HgZnSSe (space group P3m1, trigonal) ((0001)-plane biaxial strain: -0.8%) was studied in DFT-LDA, where its calculated band gap equals 0.0 eV.
Within WC, GeSiO<sub>4</sub> (space group I-4, tetragonal) ((001)-plane biaxial strain: -1%) is found to have a calculated band gap of 4.5 eV.
Hf<sub>3</sub>TiO<sub>8</sub> (space group P-4m2, tetragonal) was studied in PBE0, where its calculated band gap equals 4.6 eV.
GaAs (space group R-3m) was studied in GW (G₀W₀@PBE), where its calculated band gap equals 0.7 eV. Measurements on GaAs (ZnS type, F-43m) find a band gap of 1.35 eV (298 K).